1. Cr(311) (space group Im$\bar{3}$m), 11.5 Å film: PBEsol specific surface energy 3.95 J m⁻²; vs measured: Cr (Im-3m): mean surface energy = 2.3 J/m² (solid-vapor, at the melting point)
2. MnCo4Ni4 (space group I4/mmm), (100) surface, 11.1 Å film: r2SCAN specific surface energy 2.51 J m⁻²
3. tetragonal perovskite SrNbO$_3$(100) (space group I4/mcm), 5.7 Å film: r2SCAN specific surface energy 1.38 J m⁻²
4. Ge1 Si3 V1 W1(110) (space group P4mm), 6.8 Å film: PBEsol specific surface energy 2.31 J m⁻²
5. In1 Ta4(001) (space group I4/m), 5.2 Å film: r2SCAN specific surface energy 2.52 J m⁻²
6. BaPbF6 (space group R-3), (11-20) surface, 7.4 Å film: mBEEF (remark: doubtful: it includes the strain energy of another functional's geometry) specific surface energy 0.22 J m⁻²
7. NaBC (space group P63/mmc), (11-20) surface, 7.0 Å film: r2SCAN+D3(BJ)-ATM specific surface energy 1.69 J m⁻²
8. La1 Rh2 Ti2(100) (space group I4/mmm), 8.5 Å film: PET-OMAD-S (machine-learned potential) specific surface energy 1.50 J m⁻²